Computed values

r2SCAN+rVV10 predicts that a free-standing (101) slab of tetragonal (P42/nmc) ZrO2 with 6 cation layers (indexed on a 3.6 × 3.6 × 5.2 Å cell, bare, doped with 1 Nb for Zr and 1 N for O per 45 Å² cell, dopants in the second cation layer) (remark: not checked against measurements) has a Nb incorporation energy from monoclinic NbON with monoclinic ZrO2 formed of 0.469 eV per Nb and a change in vacuum-level offset upon doping (face nearer the dopants minus far face) of -0.01 eV.